PuInK2Br6 (P2_1/c, no. 14) was studied in r2SCAN+rVV10, where its cell volume per atom equals 35.2 Å³ per atom.
Within r2SCAN + SOC, ordered Rb0.5K0.5LiTe (P4mm, no. 99) is found to have a spin splitting of the valence band of 0.00 meV and a spin splitting of the conduction band of 0.00 meV.
ZnAg2Ba3 (P4/mmm, no. 123) was studied in r2SCAN meta-GGA, where its optical absorption per unit volume of a small spherical particle in water between 400 and 700 nm equals 28 μm²/μm³ and its optical absorption per unit volume of a small spherical particle in water between 700 and 1350 nm equals 14 μm²/μm³.
MnCaBa2N4 (Pbca, no. 61) was studied in r2SCAN meta-GGA, where its magnetic moment equals 0.12 μB/atom.